Simulation summary

| formula | system | functional | remark | result |
|---|---|---|---|---|
| dissociation of adsorbed H2 into 2 H adatoms on Ir(111) at a Cp coverage of 2.5 nm⁻² | 1.61 nm² cell | harmonic transition-state theory on rev-vdW-DF2 | this method missed its lab check on clean surfaces' barriers; the saddle is mainly another motion than the bond's breaking | log10 of the forward rate constant in s⁻¹ (200 °C) 9.6; log10 of the forward rate constant in s⁻¹ (300 °C) 10.0; log10 of the forward rate constant in s⁻¹ (400 °C) 10.3; log10 of the backward rate constant in s⁻¹ (300 °C, per site at unit coverages) 5.0; log10 of the reaction probability per collision from the gas (300 °C, if the layer doesn't block it) -2.2 |
| reaction chd* → cyclo[CH2CHCHCHCHCH]* + H* on Rh(111) precovered with 1.9 (Cp) per nm² | 1.57 nm² cell, chd: 1,3-cyclohexadiene | harmonic transition-state theory on RPBE//rev-vdW-DF2 | may be too fast, as any rise to the separated fragments isn't counted | log10 of the forward rate constant in s⁻¹ (200 °C) 9.1; log10 of the forward rate constant in s⁻¹ (300 °C) 9.8; log10 of the forward rate constant in s⁻¹ (400 °C) 10.3 |
| H-abstraction step of adsorbed Mo((CH3)3CN)2(N(CH3)2)2 on Mo(110) at an Al areal density of 14.3 nm⁻², yielding Mo(CH3C(CH2)(CH3)N)((CH3)3CN)(N(CH3)2)2* and H* | 1.75 nm² cell | harmonic transition-state theory on RPBE//rev-vdW-DF2 | may be too fast, as any rise to the separated fragments isn't counted; the reactant is unbound in this method, so this means little | log10 of the forward rate constant in s⁻¹ (200 °C) -0.1; log10 of the forward rate constant in s⁻¹ (300 °C) 2.1; log10 of the forward rate constant in s⁻¹ (400 °C) 3.7 |
| reaction Ru(hfac)2(CO)2* → Ru(CF3C(O)CC(CF3)O)(hfac)(CO)2* + H* on Ru(0001) precovered with 3.8 CO per nm² | 1.59 nm² cell, hfac: hexafluoroacetylacetonate | harmonic transition-state theory on RPBE//rev-vdW-DF2 | the barrier may be too high, as the path starts above the reactants' lowest state; may be too fast, as any rise to the separated fragments isn't counted; the reactant is unbound in this method, so this means little | log10 of the forward rate constant in s⁻¹ (200 °C) -11.3; log10 of the forward rate constant in s⁻¹ (300 °C) -7.2; log10 of the forward rate constant in s⁻¹ (400 °C) -4.2 |